First-principles data

| Compound | Symmetry | Case | Method | Remark | Result |
|---|---|---|---|---|---|
| W₃MoSe₈ | Imm2, no. 44 | neutral selenium vacancy (site 2 of 4), cell size N_atoms = 24 | r²SCAN0 | - | calculated widest gap near the Fermi level 1.852 eV; calculated gap between filled and empty levels 1.852 eV |
| HfZr₂S₆ | P3̄m1, no. 164 | bismuth dopant on a hafnium site, substituted fraction x = 1/4 | HSE03 | doubtful: the moment doesn't fit the electron count, so bands are partly filled on this k-mesh | calculated widest gap near the Fermi level 1.028 eV; calculated gap between filled and empty levels 0.000 eV; net spin moment of the cell 0.502 μB; largest spin moment on one atom 0.042 μB |